Q: What does r²SCAN+rVV10 with HSE06 band edges give for NiFe<sub>2</sub>O<sub>4</sub>(011) [Imma] [spinel (111)] on top of FeAs<sub>2</sub>(010) [Pnnm]?
A: The valence offset (film less substrate) is -0.907 eV and the conduction offset (film less substrate) is 0.283 eV.

Q: What does r²SCAN+rVV10 with HSE06 band edges give for SrTiO<sub>3</sub>(110) [Pm-3m] on top of CuGaSe<sub>2</sub>(110) [I-42d]?
A: The valence offset (film less substrate) is -2.71 eV and the conduction offset (film less substrate) is -0.735 eV.

Q: What does r²SCAN+rVV10 give for Fm-3m LaN(100) on Cmc21 BaZnF4(110)?
A: The work of separation is 1.18 J/m², the shortest distance across is 1.90 Å and the interface dipole is -0.951 eV.

Task: estimate the r²SCAN+rVV10 with HSE06 band edges result for P63/mmc NiSb(10-11) on I-42d CdSnP2(100) (remark: this method failed a lab check: a barrier's change between two metals on one substrate).
Answer: electron barrier 0.421 eV and hole barrier 0.778 eV

Q: What does DFT-r2SCAN give for amorphous SiO2/HfO2 with an oxide layer of 75% Ba and 25% P (remark: a learned potential made the glass)?
A: The threshold shift is -1.17 V, the added thickness is 3.25 Å and the energy per cation from its crystalline oxide is -1.67 eV.

Task: estimate the r²SCAN+rVV10 result for Si(111) [Fd-3m] covered by Ni<sub>2</sub>In<sub>3</sub>(0001) [P-3m1] (remark: this method failed a lab check: work of separation).
Answer: work of separation 2.30 J/m²

Task: estimate the r²SCAN+rVV10 with HSE06 band edges result for PrNbO<sub>4</sub>(22-1) [C2/c] on top of Sr<sub>2</sub>NBr(0001) [R-3m] (remark: 4f levels left out).
Answer: valence offset (film less substrate) -2.17 eV and conduction offset (film less substrate) 0.187 eV

Q: What does r²SCAN+rVV10 give for CdZnTe<sub>2</sub>(100) [P-4m2] [zincblende (110)] covered by CoGa(110) [Pm-3m] (remark: this method failed a lab check: work of separation)?
A: The work of separation is 0.999 J/m².

Task: estimate the r²SCAN+rVV10 result for CdSiAs<sub>2</sub>(110) [I-42d] covered by Bi(01-12) [R-3m].
Answer: shortest distance across 2.75 Å and interface dipole -0.718 eV

Task: estimate the r²SCAN+rVV10 with HSE06 band edges result for a Nb(110) [Im-3m] contact to HfZrO<sub>4</sub>(110) [P-1] [baddeleyite (110)], fit 3 (remark: this method failed a lab check: a barrier's change between two metals on one substrate).
Answer: electron barrier 1.20 eV and hole barrier 4.17 eV

Task: estimate the r²SCAN+rVV10 result for 1L-CdCl<sub>2</sub>/1L-Sb<sub>2</sub>Te<sub>3</sub>.
Answer: binding energy 10.6 meV/Å², spacing 3.58 Å and interface dipole -0.0419 eV

Q: What does r²SCAN+rVV10 with HSE06 band edges give for Cu<sub>3</sub>AsS<sub>4</sub>(010) [Pmn2<sub>1</sub>] on top of Li<sub>2</sub>Se(111) [Fm-3m]?
A: The valence offset (film less substrate) is -0.325 eV and the conduction offset (film less substrate) is -3.03 eV.

Task: estimate the DFT-r2SCAN result for ordered Hf<sub>0.4</sub>Zr<sub>0.4</sub>Ti<sub>0.2</sub> in Cmcm.
Answer: density 8.89 g/cm³, energy above competing phases 73 meV/atom, cohesive energy 5.71 eV/atom and states at Fermi level 0.72 per eV per atom

Q: What does r²SCAN+rVV10 give for GeSe(100) [Pnma] covered by PtS<sub>2</sub>(0001) [P-3m1]?
A: The work of separation is 0.359 J/m², the shortest distance across is 3.20 Å and the interface dipole is 0.306 eV.

Task: estimate the r²SCAN+rVV10 result for rhombohedral BaTiF6 (10-10) covered by orthorhombic Ag2BaSnSe4 (001).
Answer: work of separation 0.466 J/m², shortest distance across 2.74 Å and interface dipole 0.193 eV

Task: estimate the HSE06 with spin–orbit coupling result for the CdS<sub>0.9375</sub>Te<sub>0.0625</sub>/Cd<sub>0.1875</sub>Mg<sub>0.8125</sub>S<sub>0.75</sub>Te<sub>0.25</sub> heterojunction, strained to Cd<sub>0.8125</sub>Mg<sub>0.1875</sub>S (001).
Answer: electron barrier from the first layer into the second 1.06 eV, hole barrier from the first layer into the second -0.189 eV, computed first layer's gap 1.76 eV and computed second layer's gap 2.64 eV